Computed values

According to r2SCAN+rVV10, Dy4N2Te3 (space group P21/c) has an electron density of states mass of 2.3 m_e, an effective density of conduction states at 300 K of 8.9e+19 per cm³, a distance to the next conduction band of 0.00 eV, a hole mass of 0.48 m_e, a hole density of states mass of 0.90 m_e and an effective density of valence states at 300 K of 2.2e+19 per cm³.